DFT results

* rhombohedral As2Se3 (diarsenic triselenide) in R-3m: HSE06 calculated least direct gap 0.86 eV [experiment: As2Se3 (phase not stated): smallest direct gap 2.0 eV (single crystal, 300 K, optical absorption)]